Simulation summary

With SevenNet-0 (machine-learned potential), we obtain for monoclinic As8 Hg1 Mg2 Si4 Zn1 [Pm] an E_f of -0.2 eV atom⁻¹.

Calculations on delafossite copper gallium oxide with HSE06 yield an E_f of -1.4 eV atom⁻¹.

Calculations on a sheet of Bi2In2Sb2Te9 [Cm] (1 layer) with r2SCAN+D3(BJ) yield an E_f of -0.2 eV atom⁻¹.

Calculations on orthorhombic Ag1 B1 C4 N2 P2 [Cmm2] with PET-MAD-S 1.6 (machine-learned potential) yield an E_f of 0.6 eV atom⁻¹.

With HSE06, we obtain for MgRh3In2 [P4/mmm] (remark: doubtful: it includes the strain energy of another functional's geometry) an E_f of -0.7 eV atom⁻¹.

With r2SCAN, we obtain for Zn3SiGe2C3S3 [P31m] an E_f of -0.1 eV atom⁻¹.

Calculations on Fe3Ga2Si4 [Cmcm] with LDA (remark: doubtful: it includes the strain energy of another functional's geometry) yield an E_f of -0.5 eV atom⁻¹.

With PBEsol, we obtain for ZnGaSnSb3 [Imm2] an E_f of 0.0 eV atom⁻¹.

With SevenNet-0+D3(BJ) (machine-learned potential), we obtain for MgOsO4 [Cmmm] an E_f of -1.6 eV atom⁻¹.

With AM05, we obtain for PbCdSTe [R3m] (remark: doubtful: it includes the strain energy of another functional's geometry) an E_f of -0.4 eV atom⁻¹.

Calculations on tetragonal Ir1 Ni5 Zn4 [P4/mmm] with PET-OMat-S (machine-learned potential) yield an E_f of -0.2 eV atom⁻¹.

Calculations on InSnBi [F-43m] with PBEsol yield an E_f of 0.1 eV atom⁻¹.

Calculations on orthorhombic Au1 S4 Sc1 Sn1 [Imma] with LDA (remark: doubtful: it includes the strain energy of another functional's geometry) yield an E_f of -0.9 eV atom⁻¹.

Calculations on an atomically thin sheet of orthorhombic Bi1 Sb1 Te3 [Pmn2_1] (thickness 1 layer) with rVV10 yield an E_f of 0.0 eV atom⁻¹.

With r2SCAN+D3(BJ)-ATM, we obtain for orthorhombic Al1 As2 Ga3 Sb2 [Amm2] an E_f of -0.3 eV atom⁻¹.

With HSE06, we obtain for monoclinic Ca1 K2 S4 Sn2 [C2/m] an E_f of -1.2 eV atom⁻¹.

Calculations on an atomically thin sheet of monoclinic Pt1 S3 Se1 Sn1 [Cm] (thickness 1 layer) with HSE06+D3(BJ) (remark: doubtful: it includes the strain energy of another functional's geometry) yield an E_f of -0.4 eV atom⁻¹.

With MACE-MPA-0 (machine-learned potential), we obtain for tetragonal Ru2 V3 [P4/mmm] an E_f of -0.3 eV atom⁻¹.

Calculations on Fe2CoPt3 [P4/mmm] with r2SCAN+rVV10 (remark: doubtful: it includes the strain energy of another functional's geometry) yield an E_f of -0.3 eV atom⁻¹.

Calculations on tetragonal Al1 Cu1 Pd2 [I4/mmm] with PET-MAD-S 1.6 (machine-learned potential) yield an E_f of -0.6 eV atom⁻¹.

With HSE06, we obtain for rhombohedral Cu2 Ga1 Pd1 Sc4 [R-3m] (remark: doubtful: it includes the strain energy of another functional's geometry) an E_f of -0.6 eV atom⁻¹.

Calculations on orthorhombic Ag2 Au3 In1 [Pmmn] with OFR2 (remark: doubtful: it includes the strain energy of another functional's geometry) yield an E_f of -0.1 eV atom⁻¹.

With PET-MAD-S 1.6 (machine-learned potential), we obtain for Au5Ga2SnPb [Cm] an E_f of -0.1 eV atom⁻¹.

Calculations on monoclinic silica [P2_1/c] with LDA (remark: doubtful: it includes the strain energy of another functional's geometry) yield an E_f of -3.1 eV atom⁻¹. When SiO2 (low quartz (α-quartz), P3121) is measured, the formation enthalpy is -910.9 kJ/mol (298 K).

With r2SCAN, we obtain for hexagonal calcium nitride chloride [P6_3/mmc] an E_f of -1.8 eV atom⁻¹.

Calculations on tetragonal B3 C1 Ca4 Co4 [I4mm] with LDA (remark: doubtful: it includes the strain energy of another functional's geometry) yield an E_f of -0.4 eV atom⁻¹.

Calculations on LiVSe2 [R3m] with r2SCAN+rVV10 (remark: doubtful: it includes the strain energy of another functional's geometry) yield an E_f of -1.0 eV atom⁻¹.

With OFR2, we obtain for tetragonal Bi1 C1 Y3 [P4/mbm] (remark: doubtful: it includes the strain energy of another functional's geometry) an E_f of -0.7 eV atom⁻¹.

Calculations on VH4O2ICl [Cm] with r2SCAN (remark: not the ground state) yield an E_f of -1.1 eV atom⁻¹.

Calculations on Ba3TiAl2O9 [P-3m1] with r2SCAN yield an E_f of -3.0 eV atom⁻¹.

Calculations on orthorhombic Co1 Si1 Zr2 [Pmc2_1] with r2SCAN yield an E_f of -0.6 eV atom⁻¹.

Calculations on Cs3Bi3S3Te2Se [Cm] with r2SCAN yield an E_f of -0.8 eV atom⁻¹.